Computed values

At the DFT-r2SCAN level, trigonal Hg₃YLu₂ [P3̄m1] shows a density of 11.86 g/cm3, an energy relative to competing phases of 1 meV per atom, a cohesion energy of 2.90 eV/atom and a DOS at the Fermi level of 0.57 per eV per atom. At the DFT-PBE level, cubic lanthanum trichloride [Pm3̄m] shows a density of 4.47 g/cm3 and a cohesion energy of 4.10 eV/atom. As measured, LaCl3 (P63/m) has a cohesive energy of 4.84 eV per atom (heats of formation). As measured, LaCl3 (hexagonal, P63/m) has a density of 3.79 g/cm³. According to r2SCAN+rVV10, Na2CN2 [Fdd2] has a density of 2.01 g/cm3, an energy relative to competing phases of 48 meV per atom and a cohesion energy of 4.47 eV/atom. According to r2SCAN+rVV10, triclinic SnTl₄Se₃S [P1̄] has a density of 7.28 g/cm3, an energy relative to competing phases of 10 meV per atom and a cohesion energy of 3.15 eV/atom. According to DFT-r2SCAN, monoclinic Mn₂K₇O₆Br₃ [Cm] has a density of 2.41 g/cm3 and a cohesion energy of 3.78 eV/atom. At the DFT-PBE level, TiFeCo3Al3 [R3m] shows a density of 6.28 g/cm3, an energy relative to competing phases of 15 meV per atom, a cohesion energy of 5.01 eV/atom and a DOS at the Fermi level of 0.29 per eV per atom. According to r2SCAN+rVV10, Si3As4Te3 [R3m] has a density of 3.80 g/cm3, an energy relative to competing phases of 130 meV per atom and a cohesion energy of 3.38 eV/atom. According to DFT-r2SCAN, tetragonal Ti₂Na₂Sb₂O [I4/mmm] has a density of 4.65 g/cm3, a cohesion energy of 4.03 eV/atom and a DOS at the Fermi level of 0.049 per eV per atom. At the DFT-r2SCAN level, tetragonal NiCaC [P4₂/mmc] shows a density of 3.90 g/cm3, a cohesion energy of 4.82 eV/atom and a DOS at the Fermi level of 0.39 per eV per atom. At the DFT-r2SCAN level, GdScPt2 [Pnma] shows a density of 11.87 g/cm3, an energy relative to competing phases of 84 meV per atom, a cohesion energy of 6.07 eV/atom and a DOS at the Fermi level of 0.54 per eV per atom. At the r2SCAN+U+rVV10 level, triclinic NiVO₆H₆ [P1] shows a density of 3.53 g/cm3 and an energy relative to competing phases of 28 meV per atom. According to DFT-PBE, orthorhombic Ir₂Y₂Lu₅S₂ [Imm2] has a density of 9.86 g/cm3, an energy relative to competing phases of 87 meV per atom, a cohesion energy of 5.63 eV/atom and a DOS at the Fermi level of 0.49 per eV per atom. At the r2SCAN+rVV10 level, rhombohedral diantimony trisulfide [R3̄m] shows a density of 4.63 g/cm3, an energy relative to competing phases of 76 meV per atom and a cohesion energy of 3.21 eV/atom. When Sb2S3 (Pnma) is measured, the cohesive energy is 3.12 eV per atom (heats of formation). When Sb2S3 (stibnite, Pnma) is measured, the density is 4.56 g/cm³. At the r2SCAN+rVV10 level, Ba2Mn3Sb2O2 [I4/mmm] shows a density of 6.14 g/cm3, a cohesion energy of 4.42 eV/atom and a DOS at the Fermi level of 0.19 per eV per atom. According to r2SCAN+rVV10, NaYBe4N4 [I4/mcm] has a density of 3.23 g/cm3, an energy relative to competing phases of 34 meV per atom and a cohesion energy of 5.26 eV/atom. At the DFT-r2SCAN level, monoclinic ScB₃O₆ [C2] shows a density of 2.51 g/cm3, an energy relative to competing phases of 42 meV per atom and a cohesion energy of 6.84 eV/atom. At the DFT-PBEsol level, tetragonal SnPdLaGe₂ [P4mm] shows a density of 7.90 g/cm3 and a DOS at the Fermi level of 0.28 per eV per atom. According to r2SCAN+D4, trigonal IrTeCl [P3̄m1] has a density of 8.25 g/cm3. At the DFT-PBE level, CsAsF6 [R-3m] shows a density of 3.47 g/cm3, an energy relative to competing phases of -256 meV per atom and a cohesion energy of 3.78 eV/atom. According to DFT-PBE, scheelite-type lutetium(III) phosphate has a density of 6.96 g/cm3, an energy relative to competing phases of 92 meV per atom and a cohesion energy of 6.23 eV/atom. As measured, LuPO4 (I41/amd) has a density of 6.5 g/cm³ (single crystal, Ce-activated). At the DFT-r2SCAN level, rhombohedral Cs₂TeF₆ [R3m] shows a density of 4.04 g/cm3 and a cohesion energy of 3.59 eV/atom. At the DFT-r2SCAN level, rhombohedral PtZnF₆ [R3̄] shows a density of 6.32 g/cm3, an energy relative to competing phases of -85 meV per atom and a cohesion energy of 3.51 eV/atom. As measured, PtZnF6 (R-3) has a density of 6.31 g/cm³ (LiSbF6 type, powder). At the r2SCAN+rVV10 level, CsNdMo2O8 [Pccm] shows a density of 5.01 g/cm3 and an energy relative to competing phases of -29 meV per atom. At the r2SCAN+U level, RbFeO2 [P212121] shows a density of 4.26 g/cm3. At the DFT-r2SCAN level, hexagonal LuLi₃ [P6₃/mmc] shows a density of 3.60 g/cm3, an energy relative to competing phases of 234 meV per atom, a cohesion energy of 2.03 eV/atom and a DOS at the Fermi level of 0.89 per eV per atom. According to DFT-r2SCAN, hexagonal Sn₄Mn₆HfAs₂ [P6/mmm] has a density of 7.89 g/cm3, an energy relative to competing phases of 108 meV per atom, a cohesion energy of 3.61 eV/atom and a DOS at the Fermi level of 0.48 per eV per atom. At the DFT-PBE level, orthorhombic Pd₂YGe [Pnma] shows a density of 8.37 g/cm3, an energy relative to competing phases of -29 meV per atom, a cohesion energy of 4.75 eV/atom and a DOS at the Fermi level of 0.38 per eV per atom. At the DFT-r2SCAN level, triclinic Ga₂EuH₈ [P1̄] shows a density of 4.01 g/cm3, an energy relative to competing phases of 58 meV per atom and a cohesion energy of 2.60 eV/atom. At the r2SCAN+rVV10 level, triclinic BeH₃BO₄ [P1] shows a density of 2.35 g/cm3, an energy relative to competing phases of 51 meV per atom and a cohesion energy of 5.08 eV/atom. According to r2SCAN+rVV10, Cs2PtKr [Fm-3m] has a density of 6.20 g/cm3 and a cohesion energy of 1.98 eV/atom. At the DFT-r2SCAN level, trigonal YEuNaF₆ [P3] shows a density of 5.35 g/cm3, an energy relative to competing phases of -3 meV per atom and a cohesion energy of 5.45 eV/atom. According to DFT-r2SCAN, monoclinic CdSbO₂Cl [P2₁/m] has a density of 5.52 g/cm3, an energy relative to competing phases of -42 meV per atom and a cohesion energy of 3.54 eV/atom.